Computed values

Calculations on the transition state of the gas-phase reaction Hf(CH3O)(MeCp)2(CH3) + cyclo[NHSiH2NHSiH2] → Hf(cyclo[NSiH2NHSiH2])(MeCp)2(CH3) + CH3OH (singlet path; second reactant: a molecular model of a silazane ring of two Si; surface modeled: silicon nitride) with ωB97X-D3(BJ) yield a Hf-O distance (breaking bond) of 2.32 Å, a Hf-O Mayer bond order (breaking bond) of 0.52, a H-N distance (breaking bond) of 1.26 Å, a H-N Mayer bond order (breaking bond) of 0.39, a Hf-N distance (forming bond) of 2.29 Å and a Hf-N Mayer bond order (forming bond) of 0.58.

Calculations on gaseous Hf(OEt)2 (name: diethoxohafnium) with ωB97X-D3(BJ) yield a Hf-O distance (center to ligand) of 1.902 Å and a O-Hf-O angle of 138 degrees.

With ωB97X-D3(BJ), we obtain for gaseous Hf(OiPr)⁺ (singlet, cation of: isopropoxohafnium) a Hf-O distance of 1.787 Å.

Calculations on the third transition state in the aqueous cleavage of the Hf-O bond of Hf(OH)3-OSi(OH)3 (a cluster model of a silicate of Hf) by H3PO4 (3 further explicit waters, etchant at 1 mol/L, a path on which the metal first binds the new group; at this point: Hf-O breaks) with B3LYP-D4/C-PCM yield a Hf-O distance (bond to the leaving group) of 3.179 Å and a magnitude of the imaginary frequency of 74 cm-1.

With B3LYP-D4/C-PCM, we obtain for the second intermediate in the aqueous cleavage of the Hf-O bond of Hf(OH)3-OHf(OH)3 (a cluster model of HfO2) by HO2⁻ (keeping its O-O bond) (3 further explicit waters, etchant at 1 mol/L, a path on which the metal first binds the new group; at this point: with the bond whole and a new group other than water on the metal) a Hf-O distance (bond to the leaving group) of 2.225 Å.

Calculations on the third intermediate in the aqueous cleavage of the Hf-O bond of Hf(OH)3-OTi(OH)3 (a cluster model of doped or mixed HfO2) by HF2⁻ (3 further explicit waters, etchant at 1 mol/L, a path on which the metal first binds the new group; at this point: with the bond whole and a new group other than water on the metal) with B3LYP-D4/C-PCM yield a Hf-O distance (bond to the leaving group) of 2.264 Å.

Calculations on gaseous Hf(OMe)3(SH) with PBE0-D3(BJ) yield a Hf-O distance (centre to ligand) of 1.902 Å, a Hf-S distance (centre to ligand) of 2.470 Å, an intrinsic atomic orbital charge on the central Hf of 1.47 e and a Bader charge on the central Hf of 2.58 e.

With B3LYP-D4/C-PCM, we obtain for the fourth transition state in the aqueous cleavage of the Hf-O bond of Hf(OH)3-OAl(OH)2(H2O) (a cluster model of doped or mixed HfO2) by H2O2 (keeping its O-O bond) (3 further explicit waters, etchant at 1 mol/L, a path on which the metal first binds the new group; at this point: Hf-O breaks) a Hf-O distance (bond to the leaving group) of 3.254 Å and a magnitude of the imaginary frequency of 76 cm-1.

Calculations on the gas-phase reaction HfCp2Cl2 + Si(OH)(NH2)3 → Hf(OSi(NH2)3)Cp2Cl + HCl (second reactant: a molecular model of a silanol on nitride; surface modeled: silicon nitride) with ωB97X-D3(BJ) yield a Hf-O distance (new bond in the first product) of 1.95 Å, a Hf-O Mayer bond order (new bond in the first product) of 1.01, a Hirshfeld charge on the Hf in the first product of 0.59 e, a H-Cl distance (new bond in the second product) of 1.28 Å and a H-Cl Mayer bond order (new bond in the second product) of 0.99.

With ωB97X-D3(BJ), we obtain for the gas-phase reaction HfCl4 + Si(OH)(OSiH3)3 → Hf(OSi(OSiH3)3)Cl3 + HCl (second reactant: a molecular model of a lone silanol; surface modeled: silica) a Hf-O distance (new bond in the first product) of 1.91 Å, a Hf-O Mayer bond order (new bond in the first product) of 1.09, a Hirshfeld charge on the Hf in the first product of 0.70 e, a H-Cl distance (new bond in the second product) of 1.28 Å and a H-Cl Mayer bond order (new bond in the second product) of 0.99.

With ωB97X-D3(BJ), we obtain for an intermediate of the gas-phase reaction Hf(CH3O)(MeCp)2(CH3) + Si(NH2)4 → Hf(MeCp)2(CH3)(NH2) + Si(NH2)3(OCH3) (singlet, with both the old and the new bonds; second reactant: a molecular model of an amino group; surface modeled: silicon nitride) a Hf-O distance (bond that the reaction breaks) of 2.23 Å, a Hf-O Mayer bond order (bond that the reaction breaks) of 0.44, a Si-N distance (bond that the reaction breaks) of 1.83 Å, a Si-N Mayer bond order (bond that the reaction breaks) of 0.84, a Hf-N distance (bond that the reaction forms) of 2.29 Å and a Hf-N Mayer bond order (bond that the reaction forms) of 0.62.

Calculations on gaseous HfOBr2⁺ (doublet, cation of: dibromooxohafnium) with ωB97X-D3(BJ) yield a Hf-O distance of 1.918 Å, a Hf-Br distance (center to ligand) of 2.397 Å, a Br-Hf-Br angle of 115 degrees and a Br-Hf-O angle of 107 degrees.

With ωB97X-D3(BJ), we obtain for the exit-channel complex of the gas-phase Hf(CH$_{3}$O)$_{4}$ + SiH$_{4}$ → Hf(CH$_{3}$O)$_{3}$(SiH$_{3}$) + CH$_{3}$OH silylation (singlet spin state) a Hf-O distance (bond that the reaction breaks) of 2.35 Å, a Hf-O Mayer bond order (bond that the reaction breaks) of 0.29, a H-Si distance (bond that the reaction breaks) of 3.75 Å, a H-Si Mayer bond order (bond that the reaction breaks) of 0.00, a Hf-Si distance (bond that the reaction forms) of 2.75 Å and a Hf-Si Mayer bond order (bond that the reaction forms) of 0.86.

With B3LYP-D4/C-PCM, we obtain for TS3 for Hf–O bond cleavage in Hf(OH)$_{3}$-OHf(OH)$_{3}$ (HfO$_{2}$ cluster model) by aqueous HF$_{2}$⁻ (2 further explicit waters, etchant at 1 mol/L, a path on which the metal first binds the new group; at this point: Hf-F forms) a Hf-O distance (bond to the leaving group) of 2.165 Å, a magnitude of the imaginary frequency of 91 cm-1, a Hf-F distance (forming bond) of 3.167 Å and an angle between the forming bond and the bond to the leaving group of 87 degrees.

Calculations on transition state 2 of the Hf(OH)$_{3}$-OHf(OH)$_{3}$ + H$_{2}$PO$_{4}$⁻ reaction in aqueous solution (Hf–O scission, cluster model of HfO$_{2}$) (3 further explicit waters, etchant at 1 mol/L, a path on which the metal first binds the new group; at this point: H transfer) with B3LYP-D4/C-PCM yield a Hf-O distance (bond to the leaving group) of 2.008 Å and a magnitude of the imaginary frequency of 464 cm-1.

With ωB97X-D3(BJ), we obtain for the gas-phase reaction HfI4 + HOSiH2OSiH2OH → Hf(OSiH2OSiH2OH)I3 + HI (second reactant: a molecular model of a pair of neighbouring silanols; surface modeled: silica) (remark: the new group bends back onto the metal, which a surface may not allow) a Hf-O distance (new bond in the first product) of 1.92 Å, a Hf-O Mayer bond order (new bond in the first product) of 1.08, a H-O distance (new bond in the first product) of 0.97 Å, a H-O Mayer bond order (new bond in the first product) of 0.89 and a Hirshfeld charge on the Hf in the first product of 0.54 e.

Calculations on the first transition state in the aqueous cleavage of the Hf-O bond of HfF3-OSi(OH)3 (a cluster model of a silicate of Hf) by HCl (3 further explicit waters, etchant at 1 mol/L, its parts already together, a path on which the metal first binds the new group; at this point: Hf-Cl forms) with B3LYP-D4/C-PCM yield a Hf-O distance (bond to the leaving group) of 2.257 Å, a magnitude of the imaginary frequency of 74 cm-1, a Hf-Cl distance (forming bond) of 3.377 Å and an angle between the forming bond and the bond to the leaving group of 76 degrees.

Calculations on gaseous HfOF⁻ (singlet, anion of: fluorooxohafnium) with ωB97X-D3(BJ) yield a Hf-O distance of 1.778 Å, a Hf-F distance of 1.969 Å and a F-Hf-O angle of 114 degrees.

With ωB97X-D3(BJ), we obtain for gaseous Hf(OEt)3 (name: triethoxohafnium) a Hf-O distance (center to ligand) of 1.928 Å, a smallest O-Hf-O angle of 119 degrees and a largest O-Hf-O angle of 120 degrees.

With B3LYP-D4/C-PCM, we obtain for the first intermediate in the aqueous cleavage of the Hf-O bond of Hf(OH)3-OHf(OH)3 (a cluster model of HfO2) by oxalic acid (3 further explicit waters, etchant at 1 mol/L, a path on which the metal first binds the new group; at this point: with the bond whole and a new group other than water on the metal) a Hf-O distance (bond to the leaving group) of 2.176 Å.

With B3LYP-D4/C-PCM, we obtain for the second intermediate in the aqueous cleavage of the Hf-O bond of Hf(OH)3-OHf(OH)3 (a cluster model of HfO2) by NH2OH (by its O) (3 further explicit waters, etchant at 1 mol/L, a path on which the metal first binds the new group; at this point: with the bond whole and a new group other than water on the metal) a Hf-O distance (bond to the leaving group) of 2.180 Å.

Calculations on gaseous HfOF2⁺ (doublet, cation of: difluorooxohafnium) with ωB97X-D3(BJ) yield a Hf-O distance of 1.936 Å, a Hf-F distance (center to ligand) of 1.849 Å, a F-Hf-F angle of 115 degrees and a F-Hf-O angle of 109 degrees.

Calculations on the first transition state in the aqueous cleavage of the Hf-O bond of Hf(OH)3-OHf(OH)3 (a cluster model of HfO2) by H2O2 (keeping its O-O bond) (3 further explicit waters, etchant at 1 mol/L, a path on which the metal first binds the new group; at this point: Hf-O forms) with B3LYP-D4/C-PCM yield a Hf-O distance (bond to the leaving group) of 2.115 Å, a magnitude of the imaginary frequency of 52 cm-1, a Hf-O distance (forming bond) of 3.313 Å and an angle between the forming bond and the bond to the leaving group of 77 degrees.

Calculations on the first activated complex formed as HCl splits the hafnium–oxygen bond of Hf(OH)$_{3}$-OHf(OH)$_{3}$ (a cluster mimicking HfO$_{2}$) in aqueous solution (3 further explicit waters, etchant at 1 mol/L, its parts already together, a path on which the metal first binds the new group; at this point: Hf-Cl forms) with B3LYP-D4/C-PCM yield a Hf-O distance (bond to the leaving group) of 2.162 Å, a magnitude of the imaginary frequency of 82 cm-1, a Hf-Cl distance (forming bond) of 3.120 Å and an angle between the forming bond and the bond to the leaving group of 77 degrees.

With ωB97X-D3(BJ), we obtain for gaseous Hf(OEt) (name: ethoxohafnium) a Hf-O distance of 1.874 Å.

Calculations on the gas-phase reaction Hf(CH3O)(MeCp)2(CH3) + SiH3OH → Hf(OSiH3)(CH3O)(MeCp)2 + CH4 (second reactant: a molecular model of a lone silanol, in its smallest model; surface modeled: silica) with ωB97X-D3(BJ) yield a Hf-O distance (new bond in the first product) of 2.01 Å, a Hf-O Mayer bond order (new bond in the first product) of 0.85, a Hirshfeld charge on the Hf in the first product of 0.62 e, a H-C distance (new bond in the second product) of 1.10 Å and a H-C Mayer bond order (new bond in the second product) of 1.00.

With B3LYP-D4/C-PCM, we obtain for the third transition state in the aqueous cleavage of the Hf-O bond of Hf(OH)3-OSi(OH)3 (a cluster model of a silicate of Hf) by HF with H3O⁺ (3 further explicit waters, etchant at 1 mol/L, its parts already together, a path on which the metal first binds the new group; at this point: Hf-O breaks) a Hf-O distance (bond to the leaving group) of 2.853 Å and a magnitude of the imaginary frequency of 90 cm-1.

With ωB97X-D3(BJ), we obtain for the reactant complex of the gas-phase reaction Hf(CH3O)3Cp + Si(OH)(CH3)(OSiH3)2 → Hf(OSi(CH3)(OSiH3)2)(CH3O)2Cp + CH3OH (singlet; second reactant: a molecular model of a silanol beside a methyl; surface modeled: a low-k organosilicate) a Hf-O distance (bond that the reaction breaks) of 2.03 Å, a Hf-O Mayer bond order (bond that the reaction breaks) of 0.83, a H-O distance (bond that the reaction breaks) of 0.98 Å, a H-O Mayer bond order (bond that the reaction breaks) of 0.83, a Hf-O distance (bond that the reaction forms) of 2.35 Å and a Hf-O Mayer bond order (bond that the reaction forms) of 0.38.

With B3LYP-D4/C-PCM, we obtain for the first transition state in the aqueous cleavage of the Hf-O bond of Hf(OH)3-OTi(OH)3 (a cluster model of doped or mixed HfO2) by HCl (3 further explicit waters, etchant at 1 mol/L, its parts already together, a path on which the metal first binds the new group; at this point: Hf-Cl forms) a Hf-O distance (bond to the leaving group) of 2.044 Å, a magnitude of the imaginary frequency of 108 cm-1, a Hf-Cl distance (forming bond) of 3.279 Å and an angle between the forming bond and the bond to the leaving group of 79 degrees.

With B3LYP-D4/C-PCM, we obtain for the first transition state in the aqueous cleavage of the Hf-O bond of Hf(OH)3-OZr(OH)3 (a cluster model of doped or mixed HfO2) by F⁻ (3 further explicit waters, etchant at 1 mol/L, a path on which the metal first binds the new group; at this point: Hf-F forms) a Hf-O distance (bond to the leaving group) of 2.019 Å, a magnitude of the imaginary frequency of 118 cm-1, a Hf-F distance (forming bond) of 3.046 Å and an angle between the forming bond and the bond to the leaving group of 75 degrees.

With B3LYP-D4/C-PCM, we obtain for the first transition state in the aqueous cleavage of the Hf-O bond of Hf(OH)3-OHf(OH)3 (a cluster model of HfO2) by NH2OH (by its O) (3 further explicit waters, etchant at 1 mol/L, a path on which the metal first binds the new group; at this point: Hf-O forms and H transfer) a Hf-O distance (bond to the leaving group) of 2.003 Å, a magnitude of the imaginary frequency of 93 cm-1, a Hf-O distance (forming bond) of 3.179 Å and an angle between the forming bond and the bond to the leaving group of 73 degrees.

With B3LYP-D4/C-PCM, we obtain for the transition state in the aqueous cleavage of the Hf-O bond of Hf(OH)3-OY(OH)2(H2O) (a cluster model of doped or mixed HfO2) by OH⁻ (3 further explicit waters, etchant at 1 mol/L, hydrolysis; at this point: Hf-O breaks) a Hf-O distance (bond to the leaving group) of 3.219 Å and a magnitude of the imaginary frequency of 93 cm-1.